DD-r²SCANH with spin-orbit coupling run on rhombohedral Lu2CI2 (space group R-3m) finished: theoretical electronic band gap = 1.02 eV
HSE06 run on rhombohedral Rb3As7 (space group R3m) finished: theoretical electronic band gap = 1.62 eV
r²SCAN+rVV10 run on Cs4BeP2 (space group R-3m) finished: theoretical electronic band gap = 1.35 eV
HSE06 run on orthorhombic Li2BeP4O12 (space group C222_1) finished: theoretical electronic band gap = 7.30 eV
HSE06 run on BaY2PdO5 (space group P4/mbm) finished: theoretical electronic band gap = 3.94 eV
r²SCAN0 run on Ni2In-type SrF2 finished: theoretical electronic band gap = 9.71 eV
r²SCAN+U run on orthorhombic MgMnFeCl6 (space group Pnn2) finished: theoretical electronic band gap = 3.34 eV
HSE06 run on KCrS2 (space group R-3m) finished: theoretical electronic band gap = 2.47 eV